Calculated properties

TiSiO4 (space group P2) was studied in MACE-MPA-0 (machine-learned potential), where its lowest optical phonon at the zone centre (negative if imaginary) equals 40.49 cm⁻¹.

Within DFT-PBEsol, In2CH2 (space group I-4m2) is found to have a lowest optical phonon at the zone centre (negative if imaginary) of -143.8 cm⁻¹.

Within DFT-PBEsol, L12 PtNi3 (space group Pm-3m) is found to have a lowest optical phonon at the zone centre (negative if imaginary) of 159.3 cm⁻¹.

Within DFT-PBE, ordered AlAs0.5Sb0.5 (space group R3m) ((0001) biaxial strain, ε_∥ = +1.5%, ε_⊥ = 0) is found to have a lowest optical phonon at the zone centre (negative if imaginary) of 61.85 cm⁻¹.